First-principles data

the Bethe-Salpeter equation (on r²SCAN's bands) gives HfSiO4 (space group I41/amd) a binding energy of the lowest singlet exciton by the Bethe-Salpeter equation of 1.185 eV, a height of the first bright exciton above the lowest singlet of 3 meV, a separation of the lowest singlet from the first that isn't dark of 3 meV and a height of the lowest singlet exciton above the lowest triplet of 123.0 meV.